Calculated properties

Task: estimate the PBEsol on HSE06 geometries result for a Ti–F defect pair (Ti_Hf–F_O) in o-HfO2 in Pca21 (charge 0, spin 1/2, on the O site with 3 Hf at a mean 2.10 Å, about C1 symmetry, nucleus: Ti with 6 O at 2.04 to 2.39 Å and 1 F at 2.15 Å, part of the defect and with the most spin) (remark: transition-metal guests' couplings missed their lab check; the electron may be partly the host's own; the orbital term is left out, and may be large).
Answer: A_dip(⁴⁷Ti) (A∥ = A_iso + 2A_dip) 16.0 MHz

Task: estimate the r2SCAN on HSE06 geometries result for an O vacancy defect (Vac_O) in rutile (TiO2) (charge 0, spin 1, about C1 symmetry, nucleus: Ti with 6 O at 1.98 to 2.05 Å, 7.52 Å from the atom with the most spin) (remark: hardly checked against measurements for such a metal; the orbital term is left out, and may be large; in a test radical the isotropic part was over 25% off the all-electron value).
Answer: A_dip(⁴⁷Ti) (A∥ = A_iso + 2A_dip) 4.22 MHz